Calculated properties

Crystal  Space group  Case  Functional  Remark  Result
Pb4Zr3TiO12  I4mm  -  DFT-r2SCAN  has imaginary modes  most negative phonon frequency -60 cm⁻¹; highest phonon frequency ω_max 835 cm⁻¹; zone-center wavenumber νLO of the highest longitudinal mode 835 cm⁻¹
Li2AgSn2  I41/amd  -  PBEsol + SOC  -  λep 0.31; percentage of the electron-phonon coupling constant λ from the three lowest branches 25 %; critical temperature for superconductivity 0.00 K; superconducting Tc from anisotropic theory 0.00 K; electronic heat capacity coefficient renormalised by electron-phonon coupling 3.8 mJ/(K² mol of formula units); sum of the spin-up and spin-down DOS at the Fermi energy 0.25 per eV per atom
MgAs4  P41212  -  DFT-r2SCAN  -  electronic dielectric constant 11.2; ionic contribution to the dielectric constant 3.24; index of refraction (n) 3.35; birefringence magnitude 0.096; sub-bandgap reflectance 0.292; high-frequency polarizability α∞ 21.7 Å³ per formula unit
Ga7BN8  Cm  -  DFT-r2SCAN  -  root-mean-square displacement of Ga along one axis at 0 K 0.034 Å; root-mean-square displacement of B along one axis at 0 K 0.054 Å; root-mean-square displacement of N along one axis at 0 K 0.048 Å
CaCuScTe2Se  Cmcm  electrons as charge carriers  HSE06 + SOC  -  thermoelectric power at 600 K and a carrier density of 1e+18 cm⁻³ -518 uV/K; thermoelectric power at 600 K and a carrier density of 1e+19 cm⁻³ -323 uV/K; thermoelectric power at 600 K and a carrier density of 1e+20 cm⁻³ -148 uV/K; thermoelectric power at 600 K and a carrier density of 1e+21 cm⁻³ -56 uV/K
Ca4PdO6  R-3c  T = 300 K  DFT-r2SCAN  -  median phonon MFP for thermal transport 13 nm; v_median of heat-carrying phonons 3.5 km/s; median relaxation time τ of the heat carriers 3.4 ps
Pr2ThS5  Pnma  T = 600 K  DFT-r2SCAN  -  lattice contribution to the thermal conductivity along a within one grain of size 100 nm 0.93 W/m·K; κL along b in a single 100 nm grain 1.2 W/m·K; phonon thermal conductivity in the c direction inside one 100 nm grain 1.1 W/m·K
Na2Ca2(CO3)3  Amm2  -  DFT-r2SCAN  -  max. polar LO freq. 1598 cm⁻¹
Sr2Co(SeO3)3  P-1  -  r²SCAN+U  -  distance between the nearest selenium and oxygen atoms 1.68 Å; distance between the nearest cobalt and oxygen atoms 2.05 Å; distance between the nearest strontium and oxygen atoms 2.51 Å
AlN  F-43m  T = 300 K  DFT-r2SCAN  -  median phonon MFP for thermal transport 170 nm; v_median of heat-carrying phonons 6.4 km/s; median relaxation time τ of the heat carriers 24 ps
Zn2SeS  P-4m2  -  DFT-r2SCAN  -  mean Zn on-site force constant 105 N/m; mean Se on-site force constant 152 N/m; mean S on-site force constant 145 N/m
Y3NiAl3Ge2  P-62m  -  DFT-r2SCAN  without LO-TO splitting  highest optical phonon frequency at Γ 337 cm⁻¹